Calculated properties

At the PBE0-D3(BJ)//ωB97X-D3(BJ) level, O atom elimination from SiOF upon gas-phase electron capture to leave the SiF⁻ anion (remark: not checked against measurements) shows a thermochemical onset at 0 K of 4.60 eV.

At the r²SCAN-D4//ωB97X-D3(BJ) level, the gas-phase dissociative electron attachment e⁻ + BMe(OH) → B(OH) + CH3⁻ (remark: not checked against measurements) shows a thermochemical onset at 0 K of 2.69 eV.

At the ωB97M-V//ωB97X-D3(BJ) level, the GeF₄⁺ + H₂O + 2e⁻ channel in electron ionization of gas-phase GeF₄(OH₂) (remark: not checked against measurements) shows a thermochemical onset at 0 K of 15.00 eV.

According to B2GP-PLYP-D3(BJ)//ωB97X-D3(BJ), the gas-phase ion-pair formation e⁻ + GaH(NMe3) → Ga(NMe3)⁺ + H⁻ + e⁻ (remark: not checked against measurements) has a thermochemical onset at 0 K of 6.94 eV.

At the B2GP-PLYP-D3(BJ)//ωB97X-D3(BJ) level, the gas-phase dissociative electron attachment e⁻ + ZrCl3 → ZrCl2 + Cl⁻ (remark: not checked against measurements) shows a thermochemical onset at 0 K of 1.78 eV.

According to B2GP-PLYP-D3(BJ)//ωB97X-D3(BJ), the AlF₂(CO)⁺ + F + 2e⁻ channel in electron ionization of gaseous AlF₃(CO) (remark: not checked against measurements) has a thermochemical onset at 0 K of 14.20 eV.

According to PBE0-D3(BJ)//ωB97X-D3(BJ), the GaCl⁺ + H + 2e⁻ channel in electron ionization of gaseous GaHCl (remark: not checked against measurements) has a thermochemical onset at 0 K of 10.78 eV.

According to B2GP-PLYP-D3(BJ)//ωB97X-D3(BJ), the gas-phase dissociative ionization e⁻ + CHCl=CHCl → CHClCCl + H⁺ + 2 e⁻ (parent molecule: (Z)-1,2-dichloroethylene) (remark: this method's mean absolute error is over its lab check's limit) has a thermochemical onset at 0 K of 18.18 eV.

According to PBE0-D3(BJ)//ωB97X-D3(BJ), the gas-phase dissociative electron attachment e⁻ + CrBr2 → CrBr⁻ + Br (remark: not checked against measurements; a ground state's spin is unsure) has a thermochemical onset at 0 K of 1.90 eV.

According to ωB97M-V//ωB97X-D3(BJ), the gas-phase ion-pair formation e⁻ + ZnMe(tBu) → Zn(tBu)⁺ + CH3⁻ + e⁻ (remark: not checked against measurements) has a thermochemical onset at 0 K of 9.53 eV.

According to r²SCAN-D4//ωB97X-D3(BJ), the gas-phase dissociative electron attachment e⁻ + Ru(allyl)I(CO) → Ru(allyl)I⁻ + CO (remark: not checked against measurements) has a thermochemical onset at 0 K of 0.61 eV.

According to PBE0-D3(BJ)//ωB97X-D3(BJ), the Co(CO)⁺ + I + 2e⁻ channel in electron ionization of gaseous CoI(CO) (remark: not checked against measurements) has a thermochemical onset at 0 K of 10.38 eV.